Computed values

crystal, system, method, remark, surface-normal component of the infrared intensity per cell [km/mol]
amorphous SiO2 with 4.1 OH per nm², "band of the C-C stretch of CH3 bonded to C (mixed with the N-C stretch of CH2 bonded to C and N; the lower in wavenumber of 2 such; 2 modes per cell) at the reacting site after the step O-H* + O-Hf(NEtMe)3* → (O)2Hf(NEtMe)2* + HNEtMe (earlier: Hf(NEtMe)4 binds at O-H and loses NEtMe as HNEtMe), 1.5 nm² cell", r²SCAN+rVV10, "not checked against measurements; one small patch, and a learned potential made the glass; the product may have lower forms", 42